hexagonal MoAs [P63/mmc, hexagonal], neutral Mo vacancy (V(Mo)) (site 2 of 2), 32-atom cell; PBEsol; density of states within about 0.4 eV of the Fermi level 0.488 states/eV per atom
cubic SrF2, Ag dopant on a Sr site (Ag(Sr)), 1 in 8; PBEsol; substitution energy 9.3 eV
zinc-blende AlP (110) surface [F-43m, cubic], 7.8 Å film; PBE; ionization potential 5.8 eV
trigonal TiHfN2 [P-3m1, trigonal]; MACE-MPA-0 (machine-learned potential); energy of formation -1.5 eV per atom
4H-Ge (0001) surface, 6.7 Å film, hydrogen-capped; LDA; surface energy relative to the bulk and H2 molecules 0.142 J/m²
SrCaH4 [Pmn21], (100) surface, 9.3 Å film; PBE0@PBE; electron affinity 0.6 eV
tetragonal BeLiAs (100) surface [P4/nmm, tetragonal], 14.9 Å film; SCAN (remark: doubtful: it includes the strain energy of another functional's geometry); surface energy 0.7 J/m²
Al3In2P3Sb2 [Cm]; PBE; volume 27 Å³ per atom
tetragonal ScMgKN2 [P-4m2, tetragonal]; LDA; calculated widest gap near the Fermi level 1.550 eV; calculated gap between filled and empty levels 1.550 eV
ThSi2-type BaGe2 [I41/amd]; r²SCAN (remark: doubtful: it includes the strain energy of another functional's geometry); energy of formation -0.6 eV per atom
Ga5N2Sb3 [C2]; MACE-MPA-0 (machine-learned potential); elastic Debye temperature 229.6 K
GeAsSe [Pnna], sheet, 3 layers; PBEsol+D3(BJ); calculated smallest direct gap 1.757 eV